First-principles data

Mo2Al [P-3m1], neutral Al vacancy, 27-atom cell | DFT-HSE06 | DOS near E_F (about ±0.4 eV) 0.401 states/eV per atom
Co2Ag2Cu3 [Cm] | HSE12s | DOS near E_F (about ±0.4 eV) 0.224 states/eV per atom
Ta3NbW8 [P3m1] | DFT-HSE06 | DOS near E_F (about ±0.4 eV) 0.430 states/eV per atom
Ti4AlGeC2 [P-6m2], neutral missing Al atom (v_Al), 32-atom simulation cell | r2SCAN+rVV10 | DOS near E_F (about ±0.4 eV) 0.492 states/eV per atom
TiCuAl6 [Cmmm] | BEEF-vdW | DOS near E_F (about ±0.4 eV) 0.359 states/eV per atom
IrRhIn2 [P4/mmm], neutral Rh-on-In antisite, 32-atom cell | DFT-r2SCAN | DOS near E_F (about ±0.4 eV) 0.489 states/eV per atom
LaPt2ZnSi [P4/nmm] | DFT-HSE06 | DOS near E_F (about ±0.4 eV) 0.554 states/eV per atom
YNbSn [P4/nmm], neutral Y interstitial, 24-atom cell | DFT-HSE06 | DOS near E_F (about ±0.4 eV) 0.517 states/eV per atom
MgY2Sc [P4mm], neutral antisite Mg on the Sc sublattice (Mg_Sc), 32-atom simulation cell | OFR2 | DOS near E_F (about ±0.4 eV) 1.393 states/eV per atom
ZnGa4Al5 [P-1] | DFT-r2SCAN | DOS near E_F (about ±0.4 eV) 0.335 states/eV per atom
Ba2YPdO6 [Fm-3m] | MS-B86bl | DOS near E_F (about ±0.4 eV) 0.811 states/eV per atom
SrAg3Ga9 [P-1] | DFT-HSE06 | DOS near E_F (about ±0.4 eV) 0.291 states/eV per atom
Zr4Cu4AlGa3 [P-43m] | DFT-r2SCAN | DOS near E_F (about ±0.4 eV) 0.205 states/eV per atom | isotropic shear modulus μ (Hill approximation) 64.91 GPa | E_Hill 165.2 GPa | c11 210.1 GPa | c12 76.10 GPa | c44 63.57 GPa
WV2O6 [P42/mnm], Al replacing vanadium (Al_V), 1 out of 8 | DFT-PBEsol | DOS near E_F (about ±0.4 eV) 0.492 states/eV per atom | spin polarization near the Fermi level 48.61 % | net magnetic moment of the simulation cell (spin only) 13.03 μ_B | maximum local spin moment 1.344 μ_B
Ta3Mo5 [Cmmm] | DFT-r2SCAN | DOS near E_F (about ±0.4 eV) 0.544 states/eV per atom
palladium ditelluride [Pnma], Se replacing Te (Se_Te) (site 2 of 2), 1 out of 16 | DFT-PBEsol | DOS near E_F (about ±0.4 eV) 0.452 states/eV per atom